compound	symmetry	method	remark	result
Ag2AlGaS4	I-4	PBEsol+D3	doubtful: it includes the strain energy of another functional's geometry	E_form -0.73 eV/atom
MoPd	Pm3̄m, no. 221	PET-OMAD-S (machine-learned potential)	-	volume per atom 15.2 Å3/atom
YNiPb	P6₃/mmc, no. 194	rev-vdW-DF2	-	N(E) within ~0.2 eV of E_F 0.564 states/eV per atom
LaB2C	R-3m	DFT-PBEsol	-	volume per atom 12.6 Å3/atom